{"formula": "amorphous Si3N4 surface with 4.3 NH2 nm⁻² and 4.3 NH nm⁻²", "case": "reaction [C4H11O3Si]* + Ru(tmm)(CO)3 → [C4H11O3Si]Ru(tmm)(CO)2* + CO (Ru(tmm)(CO)3 = tricarbonyl(trimethylenemethane)ruthenium) at a full inhibitor layer of butyltrihydroxysilane (bound by Si(nBu)(OH)3 + NH2* → SiC4H11O3* + NH3; 3.4 per nm²), less one molecule per cell,, 1.16 nm² cell, gas at 10 Pa", "xc": "transition-state theory on rev-vdW-DF2//r2SCAN+rVV10", "remark": "not checked against measurements; its edge-sharing tetrahedra may be unusually reactive; one patch of a glass that a learned potential made; the reference layer relaxed to a lower form; the slab has a lower form; with estimated vibrations", "Ea(from adsorbed state, 250 °C) in the Arrhenius rate law [eV]": 1.84, "log10 of the first-order rate constant for reaction of the adsorbed species, in s⁻¹, at 250 °C": -4.3, "log10(k_rev/s⁻¹) at 250 °C": 9.8, "log10 of the reaction probability per surface collision at 250 °C": -16.8}
{"formula": "In interstitial in a-Ta2N", "case": "relaxed from the largest voids, mean over sites", "xc": "RPBE on r2SCAN geometries", "remark": "the same calculation in r2SCAN missed its lab check; a learned potential made the glass; other atoms move most in some hops; single hops understate the barrier to diffusion", "energy barrier of the most facile single hop [eV]": 1.79, "solution energy at the easiest hop's saddle against bulk In [eV]": 3.34}
{"formula": "SiH2Cl2 adsorbed on amorphous Al2O3 (F: 7.2 nm⁻²)", "case": "coverage 0.90 per nm², intact", "xc": "rev-vdW-DF2//r2SCAN+rVV10", "remark": "not checked against measurements; one small patch, and a learned potential made the glass; the surface is metastable, as it has a lower form", "adsorption energy E_ads (negative = exothermic) [eV]": -0.65}
{"formula": "amorphous oxide with a metal composition of In:Ga:Zn = 3:1:1", "case": "O atom (bonded to 2 In and 1 Ga; 3.00 Å from the defect) at an O vacancy holding one H (charge -1; as H on metal; the missing O was bonded to 3 In; nearest metals In at 1.8 Å, In at 1.9 Å, In at 2.1 Å, Ga at 3.5 Å and In at 3.7 Å)", "xc": "HSE06 on r2SCAN geometries", "remark": "such values missed their lab check; a learned potential made the glass; it may ionize in a larger cell; metals trap two of the electrons, and in HSE06 such forms are almost never as stable as charge +1", "C_Q(¹⁷O) [MHz]": 5.55}
{"formula": "an S vacancy near the interface of amorphous HfO2 on monolayer MoS2", "case": "1.5 Å into the monolayer MoS2 from interface 2, at a site bonded to 3 Mo", "xc": "HSE06+D3(BJ)", "remark": "one site in one model; a broken-symmetry spin state; this method missed its lab check", "95Mo isotropic hyperfine interaction at the main spin-bearing atom, charge state -1 [MHz]": 40.3}
{"formula": "isolated Ru adatom on W(110) with 25% Pb in the top layer", "xc": "RPBE", "remark": "not checked against measurements; the adatom is metastable, as it's lower once it enters or rearranges the surface; the added element's arrangement is assumed", "adatom migration barrier for hopping in the most favorable direction [eV]": 1.412, "activation energy for adatom exchange with a surface atom [eV]": 1.106}
{"formula": "amorphous SiO2 with 4.1 OH/nm²", "case": "reaction [C6H5O3P]H* + MoCl5 → [C6H5O3P]MoCl4* + HCl at a full inhibitor layer of phenylphosphonic acid (bound by PhPO3H2 + OH* → PC6H6O3* + H2O; 3.4 per nm²), 1.45 nm² cell", "xc": "r2SCAN+rVV10", "remark": "not checked against measurements; from a constrained structure, not a true saddle; one patch of a glass that a learned potential made; the products lie above the transition state; the slab has a lower form", "ETS relative to the separated reactants [eV]": -0.03}
{"formula": "amorphous oxide with a metal composition of In:Ga:Zn = 2:1:1", "case": "In atom (with a share of the trapped electrons; neighbours O at 2.15, 2.19, 2.23, 2.36 and 2.64 Å; nearest metal In at 3.07 Å; 3.87 Å from the defect) at interstitial H (charge -1; as a hydroxyl; nearest metals Ga at 2.5 Å, Ga at 2.6 Å, In at 2.8 Å, Ga at 3.1 Å and Ga at 3.1 Å)", "xc": "HSE06 on r2SCAN geometries", "remark": "such values missed their lab check, which had only other elements; a learned potential made the glass; it may ionize in a larger cell; metals trap two of the electrons, and in HSE06 such forms are almost never as stable as charge +1; includes a lasting rearrangement of the glass; the sign means little, as η is near 1", "QCC C_Q for In-115 [MHz]": 220, "η (EFG)": 0.95}
{"formula": "3C-SiC", "case": "C on the Si site, in its lowest form at each charge", "xc": "DFT-HSE06", "remark": "not checked against measurements", "one third of the trace of the isotropic elastic dipole tensor, Tr(P)/3, in the 0 charge state (positive if the defect expands the lattice) [eV]": -14.5}
{"formula": "Al1 As1", "case": "Be incorporated on the Al sublattice, in the growth that favours it most, with chemical potentials relative to the elements of -0.1 eV for Be and -0.95 eV for Al", "xc": "r2SCAN with HSE06 band edges", "remark": "not checked against measurements", "charge-state -1 formation energy (EF at the VB maximum) [eV]": 1.16, "E_form (EF at midgap) [eV]": 0.12}
{"formula": "O adsorbed on the Ru(0001) surface with 1.9 preadsorbed EtCp ligands per nm²", "case": "1.59 nm² cell", "xc": "RPBE//rev-vdW-DF2", "remark": "the same calculation in rev-vdW-DF2 missed its lab check on clean surfaces; the clean surface's cell may differ in width", "ΔΔE_ads vs. clean surface (positive = weaker binding) [eV]": 0.43}
{"formula": "the reaction OH* → H* + O* on Si-terminated tetragonal MoSi2(112) precovered with 7.3 O per nm²", "case": "1.24 nm² cell", "xc": "harmonic transition-state theory on RPBE//rev-vdW-DF2", "remark": "the surface itself rearranges; the layer rearranges into a lower form than its reference; the layer has a lower arrangement that the search missed; counts from the reactant's rearranged layer; may include a further rebuilding of the surface", "base-10 logarithm of the forward reaction rate constant in s⁻¹ at 200 °C": 9.7, "base-10 logarithm of the forward reaction rate constant in s⁻¹ at 300 °C": 10.3, "base-10 logarithm of the forward reaction rate constant in s⁻¹ at 400 °C": 10.7, "base-10 logarithm of the per-site reverse rate constant in s⁻¹ at 300 °C and unit coverages": -0.1}
{"formula": "surface reaction SiCl(CH3)3_ads → Si(CH3)3_ads + Cl_ads on single-crystal Ir(111)", "xc": "rev-vdW-DF2", "length of the breaking Si-Cl bond in the transition state [Å]": 2.49, "imaginary frequency of the transition state (magnitude, rigid slab) [1/cm]": 139, "net atomic Bader charges summed over the adsorbate in the transition state [e]": 0.05, "zero-point energy correction to the forward activation energy [eV]": -0.01}
{"formula": "perovskite-type SrTiO3", "case": "(110) film at -1% biaxial strain, space group Cm, pseudocubic axes a ≤ b", "xc": "DFT-PBEsol", "remark": "the same calculation in r2SCAN+rVV10 missed its lab check; functionals disagree on whether it's polar; the cell is polar, so this may be a frozen ferroelectric's response; its symmetry isn't settled; r2SCAN+rVV10 missed a lab check of how strain shifts anatase's soft mode; omits the quantum motion that keeps real SrTiO3 non-polar", "frequency of the soft mode polarized along a [1/cm]": 25, "soft-mode frequency along the b axis [1/cm]": 25, "soft TO mode frequency for E ∥ c [1/cm]": 77, "fractional soft-mode contribution to ε_ion along a": 0.63, "soft-mode share of the b-axis lattice permittivity": 0.65, "fractional soft-mode contribution to ε_ion along c": 0.98}
{"formula": "LaAuCd", "sg": "P-62m", "case": "r2SCAN structure", "xc": "PBEsol + Boltzmann transport with a constant mean free path", "remark": "the same calculation in r2SCAN missed its lab check", "Hall carrier concentration nH at 295 K (from the magnitude of the mean RH) [×10²² cm⁻³]": 9.75, "Hall mobility at 295 K divided by the mean free path in nm [cm²/Vs]": 0.401}
{"formula": "otherwise clean Si(001)-(2×1) with all first-layer atoms being Ge", "case": "reaction SiH2* → Si* + H2(g) (elimination from an adsorbed fragment; the group's H leaves with one of its own H atoms) bridging the two atoms of one dimer (Ge and Ge), 2.36 nm² cell", "xc": "RPBE//r2SCAN+rVV10", "remark": "not checked against measurements", "reaction energy ΔEr to the isolated products [eV]": 1.16, "reaction energy with products still adsorbed [eV]": 1.19, "desorption energy of the gaseous product [eV]": -0.03}
{"formula": "NiAl", "sg": "Pm-3m", "case": "W on Al's site, rich limits set by the pure elements or spontaneous vacancies, ignoring other compounds", "xc": "DFT-r2SCAN", "remark": "not checked against measurements", "solution energy of W under Ni-rich conditions, relative to bulk W [eV]": 1.14, "solution energy of W under Al-rich conditions, relative to bulk W [eV]": 2.20}
{"formula": "Mo", "sg": "Im-3m", "case": "Sn impurity on the (110) surface, unreconstructed, with the step along [1-11], on the vicinal (5 4 -1) surface with terraces 11.5 Å wide, one Sn per 8.1 Å of step, relative to Sn in place of a top-layer Mo atom in the terrace's middle", "xc": "DFT-PBEsol", "remark": "not checked against measurements", "site energy E_site of an impurity substituting for a host Mo atom in the step-edge row [eV]": -0.22, "E_site (solute replacing top-layer Mo at the step foot) [eV]": 1.30, "site energy as a step-attached adatom (extra Mo atom referenced to the bulk) [eV]": -0.03, "site energy as a terrace adatom (extra Mo atom referenced to the bulk) [eV]": 0.80}
{"formula": "gas-phase reaction SnMe3(NEtMe) → SnHMe3 + MeN=CHMe", "xc": "ωB97M(2)//PBE0-D3(BJ)", "remark": "not checked against measurements", "one-step enthalpic barrier at 298 K [kJ mol⁻¹]": 246.7}
{"formula": "gaseous Ru(NH2)3⁺", "case": "singlet, cation of: triamidoruthenium", "xc": "r2SCAN-D4//ωB97X-D3(BJ)", "remark": "a ground state's spin is unsure", "ΔE_elec(triplet − singlet) [eV]": -0.05}
{"formula": "gas-phase reaction Ti(NMe2)4(NCMe) → Ti(NMe2)4 + MeCN", "case": "NCMe: acetonitrile", "xc": "r2SCAN-D4//PBE0-D3(BJ)", "remark": "not checked against measurements; a ligand is only loosely held", "ΔH_diss(298 K) of the bond [kJ mol⁻¹]": 19.0}
{"formula": "an O vacancy near the interface of Al2O3 on GaN(0001)", "case": "3.1 Å into the amorphous Al2O3 from interface 1, the Ga face, (0001), of GaN against Al2O3, at a site bonded to 3 Al", "xc": "DFT-r2SCAN", "remark": "one site in one model; a metastable level in HSE06; not converged with the cell's size; a lower structure may be missing; the same calculation in HSE06 missed its lab check", "ε(+2/+1) − E_VBM, GaN [eV]": 2.30}
{"formula": "H3O⁺-assisted cleavage of the Si–O bond by H3PO4 in water for the Si(OH)3-OSi(OH)3 cluster model of SiO2", "case": "3 further explicit waters, etchant at 1 mol/L, its parts already together, associative path", "xc": "B3LYP-D4/C-PCM", "remark": "this method missed its lab check", "Gibbs energy change at 25 °C on going from the structure at the foot of the ωB97M-V barrier to the one at its top [kJ mol⁻¹]": 46.3}
{"formula": "amorphous InGaZnO4 of low density (5.53 g/cm³)", "case": "O atom (bonded to 2 In, 1 Ga and 1 Zn; 3.81 Å from the defect) at an O vacancy holding one H (charge -1; as H on metal; the missing O was bonded to 3 In and 1 Ga; nearest metals Zn at 1.4 Å, In at 1.8 Å, In at 2.3 Å, Ga at 3.0 Å and Ga at 3.5 Å)", "xc": "DFT-r2SCAN", "remark": "not checked against measurements; a learned potential made the glass; metals trap two of the electrons, and in HSE06 such forms are almost never as stable as charge +1; includes a lasting rearrangement of the glass; without the cell's charged background, about 0.2 eV higher per unit of positive charge; with the core hole its sign may differ", "initial-state O 1s core-level binding energy shift relative to the O average in the defect-free film [eV]": 0.36, "defect-induced initial-state shift in the O 1s binding energy of the same atom [eV]": 0.14}
{"formula": "a single Mo adatom on bare β-Mo2N(001)", "xc": "r2SCAN+rVV10", "remark": "this method missed its lab check on metal adatoms; the adatom is metastable, as it's lower once it enters or rearranges the surface; the slab's magnetism may be an artefact", "adatom binding energy relative to the free atom (negative = bound) [eV]": -3.607}
{"formula": "ZrB2", "sg": "P6/mmm", "case": "Cu migration by the interstitial mechanism", "xc": "PBEsol on r2SCAN geometries", "remark": "not checked against measurements", "migration energy in the (001) plane [eV]": 2.26, "migration barrier in all three dimensions [eV]": 2.51, "energy of the true interstitial relative to the lowest-energy configuration, in which it occupies a host site [eV]": 2.03, "interstitial migration energy Em along a path that never takes a substitutional site [eV]": 0.23}
{"formula": "monoclinic HfO2", "case": "P incorporated on the Hf sublattice, net spin 1 μB at charge 0 and 0 μB at charge -1", "xc": "HISS", "remark": "one charge is never the lowest (negative U); the host also self-traps holes; such values missed their lab check", "FWHM at 0 K of the luminescence from hole capture by a centre of charge -1 [eV]": 0.61}
{"formula": "ZrO2:Al,Ta (6.25 and 6.25 cat%, respectively) in the monoclinic P21/c phase", "case": "clamped to the polar phase's (001) plane at +2% biaxial strain, in its own lowest orientation, one quasi-random Zr28Al2Ta2O64 cell", "xc": "DFT-PBEsol", "remark": "not checked against measurements", "smallest pseudocubic lattice constant [Å]": 5.102, "intermediate pseudocubic lattice parameter [Å]": 5.112, "longest pseudocubic lattice parameter [Å]": 5.362}
{"formula": "amorphous Ga-Zn oxide (Ga:Zn = 2:1)", "case": "Zn atom (bonded to 4 O; 2.41 Å from the defect) at interstitial H (charge -1; as a hydroxyl; nearest metals Ga at 2.4 Å, Zn at 2.4 Å, Ga at 2.7 Å, Ga at 2.9 Å and Ga at 2.9 Å)", "xc": "HSE06 on r2SCAN geometries", "remark": "such values missed their lab check; a learned potential made the glass; metals trap two of the electrons, and in HSE06 such forms are almost never as stable as charge +1; includes a lasting rearrangement of the glass", "⁶⁷Zn quadrupolar coupling constant C_Q [MHz]": 18.1}
{"formula": "rutile TiO2", "case": "Ir incorporated on the Ti sublattice", "xc": "DD-RSH-CAM", "remark": "spin-orbit coupling matters here, and is left out; less sure for a partly filled d or f shell", "(0/-1) acceptor level above the valence band [eV]": 2.19, "(0/-1) acceptor level below the conduction band [eV]": 1.89}
{"formula": "P42/nmc tetragonal HfO2, Mg on 6.25% of cation sites, compensating O vacancies on 3.12% of O sites", "case": "clamped to the polar phase's (001) plane at +2% biaxial strain, in its own lowest orientation, one quasi-random Hf30Mg2O62 cell", "xc": "r2SCAN+rVV10", "remark": "the tetragonal cell is distorted, and is tetragonal only on average", "effective coordination number of Mg": 4.8, "average length of bonds to Mg [Å]": 2.068, "effective coordination number of Hf": 6.2, "average length of bonds to Hf [Å]": 2.130, "effective coordination number of O": 3.2, "average length of bonds to O [Å]": 2.128}
{"formula": "Ca1 Cd1 Pt1", "sg": "Pnma", "case": "r2SCAN structure, axes b < a < c", "xc": "DFT-PBEsol", "areal ballistic conductance for transport normal to the (111) plane [×10¹⁵ S/m²]": 0.443}